DFT results

| Compound | Space group | Case | Theory | Remark | Result |
|---|---|---|---|---|---|
| low quartz (silica) | - | complex of a phosphorus substitutional on silicon and a phosphorus substitutional on silicon, charge +1, spin 1/2, about C1 symmetry, nucleus: P with 4 O at 1.50 to 1.55 Å, part of the defect, 3.19 Å from the atom with the most spin | DD-PBE0 on HSE06 geometries | this charge is never the stable one | N↑ − N↓ in the atom's Voronoi cell 0.011 electrons |
| fragmentation of surface-bound Mo(NH3)(CO)3 into surface-bound Mo(CO)3 and NH3 on the (001) face of beta-Mo2N terminated by molybdenum and nitrogen | - | - | optB88-vdW//rev-vdW-DF2 | this method puts whole depositions too far uphill; the program warned about an electronic state | surface reaction energy ΔE, each adsorbate in its own cell 0.20 eV |
| trimethylaluminium on clean Pd(111) | - | coverage 0.95 × 10¹⁴ cm⁻², molecular state | r²SCAN+rVV10 | this method missed its lab check; partly dissociated, with a bond stretched by over 18%; counts from the monomer, though the vapour can be largely dimers | adsorption energy, negative when adsorption is favourable -2.38 eV |
| 3C-silicon carbide | F-43m | nickel substitutional on carbon, using elemental reference phases for the atomic chemical potentials | HSE | a hybrid suits this metal reservoir poorly; not checked against measurements | defect formation enthalpy with the Fermi energy at midgap 3.60 eV; defect charge state q (E$_F$ at midgap) 2 e; defect formation energy at the valence band maximum (q = +2) 1.38 eV; defect formation energy at the valence band maximum (q = +1) 3.10 eV; defect formation energy at the valence band maximum (q = 0) 5.10 eV |